{"compound": "cleavage of the Si-C bond in SiF₃-CH₂Cl by aqueous HF₂⁻, a cluster model for as-deposited and plasma-treated low-k dielectrics", "system": "associative attack at 1 molar etchant, with 3 more water molecules included explicitly", "method": "ωB97M-V/SMD//B3LYP-D4", "remark": "this method missed its lab check; no saddle was found, so a constrained structure stands in for it", "first transition-state free energy referenced to the reactants at infinite separation (silicon–fluorine bond formation, 25 °C) [kJ/mol]": 28.2}
{"compound": "the aqueous cleavage of the Si-N bond of Si(NH2)3-NHSi(CH3)3 (a cluster model of SiCN) by water (helped by H3PO4)", "system": "3 further explicit waters, etchant at 1 mol/L, associative path", "method": "PBE0-D3(BJ)/SMD//B3LYP-D4", "remark": "this method missed its lab check", "first transition-state free energy referenced to the reactants at infinite separation (silicon–oxygen bond formation, 25 °C) [kJ/mol]": -3.7, "ΔG‡ of TS2 (2 H transfers) measured from the separated reactants at 25 °C [kJ/mol]": -18.2, "Gibbs free energy of the second intermediate (adduct) relative to the separated reactants at 25 °C [kJ/mol]": -61.9}